| crystal | symmetry | system | method | remark | result |
|---|---|---|---|---|---|
| hexagonal La2O3 | - | defect pair of Y replacing La and F replacing O, charge +1, on the O site with 6 La at 2.73 Å, atom: Y with 6 O at 2.20 to 2.58 Å and 1 F at 2.86 Å, part of the defect | PBEsol ΔSCF on r2SCAN geometries | such values missed their lab check, which had only other elements | ΔEB(Y 3d) relative to Y_La (q = 0) 0.10 eV |
| bixbyite O3Y2 | - | defect pair of a H interstitial and Ca replacing Y, charge 0, on the Y site with 6 O at 2.28 Å, atom: Y with 6 O at 2.23 to 2.34 Å and 1 H at 2.36 Å, 2.4 Å from the defect | r2SCAN ΔSCF | such values missed their lab check, which had only other elements | Y 3d XPS chemical shift vs. the equivalent site in the defect-free crystal 0.08 eV; Y 3d core-level binding energy shift relative to the average over Y sites in the perfect crystal 0.05 eV; initial-state contribution to the Y 3d core-level shift relative to the same site in the perfect crystal 0.08 eV; final-state term of the Y 3d CLS (referenced to the equivalent site in the defect-free bulk) 0.00 eV |
| wurtzite AlN | P63mc | defect pair of a N interstitial and Y replacing Al, charge -3, atom: Y with 5 N at 2.13 to 2.40 Å, part of the defect | HSE06 ΔSCF on r2SCAN geometries | such values missed their lab check, which had only other elements | ΔEB(Y 3d) relative to Y_Al (q = 0) -1.85 eV |